R3m InGaZnO4 with Hf substituted for 6.25% of the Ga atoms (7.7×10²⁰ cm⁻³), host crystal with unmixed Ga and Zn layers at its undoped r2SCAN lattice constants, regularly spaced neutral dopants, without spin-orbit effects
functional: DFT (r2SCAN)
remark: not checked against measurements
rigid-band Fermi level above the CBM of the pristine host at the same electron density: 1.000 eV
electronic density of states at EF from the undoped band structure, rigidly filled with the same number of conduction electrons: 1.5e+21 per eV per cm³

InAs (space group F-43m) doped with 5.6×10²⁰ cm⁻³ Sn occupying 3.12% of the In sublattice, without spin-orbit coupling, r2SCAN+rVV10 cell size and shape kept as before doping, periodically spaced neutral dopants
functional: TASK on r2SCAN geometries
remark: not checked against measurements; the sampled k-points may miss some valleys
εF − εc for the undoped host with a jellium background at matched electron concentration: 1.258 eV

GaN (P63mc) with Si on 2.78% of the Ga sites (1.2×10²¹ cm⁻³), periodic array of neutral dopants, at the undoped r2SCAN lattice, no spin-orbit coupling
functional: DFT (r2SCAN)
remark: not checked against measurements
rigid-band Fermi level above the CBM of the pristine host at the same electron density: 1.338 eV
electronic density of states at EF from the undoped band structure, rigidly filled with the same number of conduction electrons: 2e+21 per eV per cm³

GaAs (F-43m) with Te on 3.12% of the As sites (6.9×10²⁰ cm⁻³), periodic array of neutral dopants, at the undoped r2SCAN lattice, no spin-orbit coupling
functional: DFT (r2SCAN)
remark: not checked against measurements; the sampled k-points may miss some valleys
εF − εc for the undoped host with a jellium background at matched electron concentration: 0.744 eV

F-doped ZnO (P63mc, 6.25% of O sites substituted, 2.6×10²¹ cm⁻³), periodically doped with neutral impurities, r2SCAN cell parameters from before doping, excluding SOC
functional: HSE06 on r2SCAN geometries
remark: not checked against measurements
electron Fermi energy referenced to the conduction band edge: 1.795 eV

heavily doped InGaZnO4 (R3m) in which 1.4×10²¹ antimony atoms per cm³ replace 11.1% of the zinc atoms, host crystal with unmixed Ga and Zn layers at its undoped r2SCAN lattice constants, regularly spaced neutral dopants, without spin-orbit effects
functional: DFT (r2SCAN)
remark: not checked against measurements
electron Fermi energy referenced to the conduction band edge: 0.835 eV

heavily doped InGaZnO4 (R3m) in which 3.1×10²¹ tungsten atoms per cm³ replace 25% of the indium atoms, host crystal with unmixed Ga and Zn layers at its undoped r2SCAN lattice constants, regularly spaced neutral dopants, without spin-orbit effects
functional: TASK on r2SCAN geometries
remark: not checked against measurements; dopant states pin the Fermi level, so the carrier count is an estimate
rigid-band Fermi level above the CBM of the pristine host at the same electron density: 0.358 eV
electronic density of states at EF from the undoped band structure, rigidly filled with the same number of conduction electrons: 7e+20 per eV per cm³

P-substituted 4H-SiC (P63mc, 2.08% of Si atoms replaced, dopant density 1.0×10²¹ cm⁻³), dopants: neutral and periodic, site: quasi-cubic, neighbors: 4 C, lattice: undoped r2SCAN, site symmetry: 3m, SOC: off
functional: DFT (r2SCAN)
remark: not checked against measurements; another form is close in energy, and other methods may prefer it
εF − εc for the undoped host with a jellium background at matched electron concentration: 0.332 eV

R3m InGaZnO4 with Sn substituted for 4% of the Ga atoms (4.9×10²⁰ cm⁻³), host crystal with unmixed Ga and Zn layers at its undoped r2SCAN lattice constants, regularly spaced neutral dopants, without spin-orbit effects
functional: DFT (r2SCAN)
remark: not checked against measurements
εF − εc for the undoped host with a jellium background at matched electron concentration: 0.789 eV

In2O3 (Ia-3) with Ti on 3.12% of the In sites (9.5×10²⁰ cm⁻³), periodic array of neutral dopants, site beside 6 O, at the undoped r2SCAN lattice, site symmetry 2, no spin-orbit coupling
functional: DFT (r2SCAN)
remark: not checked against measurements; another form is close in energy, and other methods may prefer it
εF − εc for the undoped host with a jellium background at matched electron concentration: 1.212 eV

heavily doped Ge (Fd-3m) with Sb substituting for 1.56% of the host atoms (6.8×10²⁰ cm⁻³), periodic dopants in charge state q = 0, undoped lattice parameters from r2SCAN, w/o SOC, CB edge taken as Ec(L)
functional: LAK on r2SCAN geometries
remark: not checked against measurements; the sampled k-points may miss some valleys
εF − εc for the undoped host with a jellium background at matched electron concentration: 0.374 eV

2H-WS2 (P63/mmc) with Br on 6.25% of the S sites (2.3×10²¹ cm⁻³), bulk layered crystal, periodic array of neutral dopants, at the undoped r2SCAN+rVV10 lattice, no spin-orbit coupling
functional: HSE06 on r2SCAN+rVV10 geometries
remark: not checked against measurements
rigid-band Fermi level above the CBM of the pristine host at the same electron density: 0.273 eV
electronic density of states at EF from the undoped band structure, rigidly filled with the same number of conduction electrons: 1.5e+22 per eV per cm³

heavily doped InGaZnO4 (R3m) in which 1.4×10²¹ germanium atoms per cm³ replace 11.1% of the indium atoms, host crystal with unmixed Ga and Zn layers at its undoped r2SCAN lattice constants, regularly spaced neutral dopants, without spin-orbit effects
functional: LAK on r2SCAN geometries
remark: not checked against measurements
εF − εc for the undoped host with a jellium background at matched electron concentration: 1.312 eV

P-doped 3C-SiC (F-43m, 7.6×10²⁰ cm⁻³, 1.56% of C sites substituted), periodically doped with neutral impurities, r2SCAN cell parameters from before doping, excluding SOC
functional: DFT (r2SCAN)
remark: not checked against measurements
electron Fermi energy referenced to the conduction band edge: 0.404 eV

InAs (F-43m) with Si on 6.25% of the In sites (1.1×10²¹ cm⁻³), periodic array of neutral dopants, at the undoped r2SCAN+rVV10 lattice, no spin-orbit coupling
functional: TASK on r2SCAN geometries
remark: not checked against measurements; the sampled k-points may miss some valleys
εF − εc for the undoped host with a jellium background at matched electron concentration: 1.399 eV

heavily arsenic-doped 3C-SiC (F-43m, doping concentration 1.8×10²¹ cm⁻³, 3.7% C-site substitution), periodically doped with neutral impurities, r2SCAN cell parameters from before doping, excluding SOC
functional: DFT (r2SCAN)
remark: not checked against measurements
electron Fermi energy referenced to the conduction band edge: 0.677 eV

Sb-substituted 4H-SiC (P63mc, 2.78% of Si atoms replaced, dopant density 1.3×10²¹ cm⁻³), dopants: neutral and periodic, site: quasi-cubic, neighbors: 4 C, lattice: undoped r2SCAN, site symmetry: 3m, SOC: off
functional: HSE06 on r2SCAN geometries
remark: not checked against measurements; another form is close in energy, and other methods may prefer it
rigid-band Fermi level above the CBM of the pristine host at the same electron density: 0.377 eV
electronic density of states at EF from the undoped band structure, rigidly filled with the same number of conduction electrons: 7.6e+21 per eV per cm³

InP (F-43m) with Si on 3.12% of the In sites (6.1×10²⁰ cm⁻³), periodic array of neutral dopants, at the undoped r2SCAN+rVV10 lattice, no spin-orbit coupling
functional: TASK on r2SCAN geometries
remark: not checked against measurements
rigid-band Fermi level above the CBM of the pristine host at the same electron density: 0.734 eV
electronic density of states at EF from the undoped band structure, rigidly filled with the same number of conduction electrons: 4e+21 per eV per cm³

Te-doped 3C-SiC (F-43m, 4.5×10²⁰ cm⁻³, 0.926% of C sites substituted), periodically doped with neutral impurities, r2SCAN cell parameters from before doping, excluding SOC
functional: DFT (r2SCAN)
remark: not checked against measurements
rigid-band Fermi level above the CBM of the pristine host at the same electron density: 0.468 eV
electronic density of states at EF from the undoped band structure, rigidly filled with the same number of conduction electrons: 3.1e+21 per eV per cm³

Bi-substituted 4H-SiC (P63mc, 2.08% of C atoms replaced, dopant density 1.0×10²¹ cm⁻³), neutral dopant in a periodic supercell, hexagonal site with 4 Si neighbors, undoped r2SCAN lattice parameters, 3m site symmetry, without SOC
functional: DFT (r2SCAN)
remark: not checked against measurements; another form is close in energy, and other methods may prefer it
εF − εc for the undoped host with a jellium background at matched electron concentration: 0.332 eV

InGaZnO4 (R3m) with Y on 25% of the Zn sites (3.1×10²¹ cm⁻³), crystal with Ga and Zn in separate layers, periodic array of neutral dopants, at the undoped r2SCAN lattice, no spin-orbit coupling
functional: TASK on r2SCAN geometries
remark: not checked against measurements
electron Fermi energy referenced to the conduction band edge: 1.871 eV

heavily doped Ge (Fd-3m) with Bi substituting for 0.781% of the host atoms (3.4×10²⁰ cm⁻³), periodic dopants in charge state q = 0, undoped lattice parameters from r2SCAN, w/o SOC, CB edge taken as Ec(L)
functional: DFT (r2SCAN)
remark: not checked against measurements
rigid-band Fermi level above the CBM of the pristine host at the same electron density: 0.291 eV
electronic density of states at EF from the undoped band structure, rigidly filled with the same number of conduction electrons: 1.9e+21 per eV per cm³

heavily doped Si (Fd-3m) with Te substituting for 1.56% of the host atoms (7.7×10²⁰ cm⁻³), periodically doped with neutral impurities, r2SCAN cell parameters from before doping, excluding SOC
functional: LAK on r2SCAN geometries
remark: not checked against measurements
εF − εc for the undoped host with a jellium background at matched electron concentration: 0.341 eV

SnO2 (P42/mnm) with a substitutional tantalum concentration of 1.1×10²¹ cm⁻³ (4.17% of the tin positions), periodically doped with neutral impurities, r2SCAN cell parameters from before doping, excluding SOC
functional: DFT (r2SCAN)
remark: not checked against measurements; the Fermi level is uncertain
electron Fermi energy referenced to the conduction band edge: 1.240 eV

InGaZnO4 (R3m) with W on 11.1% of the In sites (1.4×10²¹ cm⁻³), crystal with Ga and Zn in separate layers, periodic array of neutral dopants, at the undoped r2SCAN lattice, site symmetry m, no spin-orbit coupling
functional: TASK on r2SCAN geometries
remark: not checked against measurements; dopant states pin the Fermi level, so the carrier count is an estimate
electron Fermi energy referenced to the conduction band edge: 0.475 eV

heavily doped InGaZnO4 (R3m) in which 1.4×10²¹ hafnium atoms per cm³ replace 11.1% of the zinc atoms, host crystal with unmixed Ga and Zn layers at its undoped r2SCAN lattice constants, regularly spaced neutral dopants, without spin-orbit effects
functional: HSE06 on r2SCAN geometries
remark: not checked against measurements
electron Fermi energy referenced to the conduction band edge: 1.949 eV

ZnO (space group P6_3mc) doped with 8.8×10²⁰ cm⁻³ of Sb replacing 2.08% of the Zn atoms, neutral impurities periodically arranged on sites of 3m symmetry, undoped crystal's r2SCAN cell dimensions, no spin-orbit interaction
functional: TASK on r2SCAN geometries
remark: not checked against measurements; another form is close in energy, and other methods may prefer it
electron Fermi energy referenced to the conduction band edge: 0.774 eV

N-substituted 4H-SiC (P63mc, 2.78% of C atoms replaced, dopant density 1.3×10²¹ cm⁻³), neutral dopant in a periodic supercell, hexagonal site with 4 Si neighbors, undoped r2SCAN lattice parameters, 3m site symmetry, without SOC
functional: DFT (r2SCAN)
remark: not checked against measurements; another form is close in energy, and other methods may prefer it
εF − εc for the undoped host with a jellium background at matched electron concentration: 0.379 eV

InGaZnO4 (R3m) with Sn on 25% of the In sites (3.1×10²¹ cm⁻³), crystal with Ga and Zn in separate layers, periodic array of neutral dopants, at the undoped r2SCAN lattice, no spin-orbit coupling
functional: TASK on r2SCAN geometries
remark: not checked against measurements; the Fermi level is uncertain
electron Fermi energy referenced to the conduction band edge: 1.893 eV

cubic In2O3 (Ia-3) doped with 1.9×10²¹ cm⁻³ Si (6.25% of the In sites), ordered neutral dopants, site CN = 6 (O neighbors), undoped-host lattice (r2SCAN), site sym. -3, w/o SOC
functional: TASK on r2SCAN geometries
remark: not checked against measurements; another form is close in energy, and other methods may prefer it
εF − εc for the undoped host with a jellium background at matched electron concentration: 1.611 eV

I-doped ZnO (P63mc, 2.78% of O sites substituted, 1.2×10²¹ cm⁻³), periodically doped with neutral impurities, r2SCAN cell parameters from before doping, excluding SOC
functional: HSE06 on r2SCAN geometries
remark: not checked against measurements
εF − εc for the undoped host with a jellium background at matched electron concentration: 1.214 eV

heavily doped Si (Fd-3m) with Bi substituting for 1.56% of the host atoms (7.7×10²⁰ cm⁻³), periodically doped with neutral impurities, r2SCAN cell parameters from before doping, excluding SOC
functional: TASK on r2SCAN geometries
remark: not checked against measurements
rigid-band Fermi level above the CBM of the pristine host at the same electron density: 0.247 eV
electronic density of states at EF from the undoped band structure, rigidly filled with the same number of conduction electrons: 5.8e+21 per eV per cm³